{"compound": "TaIrB2", "space_group": "Pnma, No. 62", "method": "DFT-PBE", "atomic volume [Å^3/atom]": 11.0}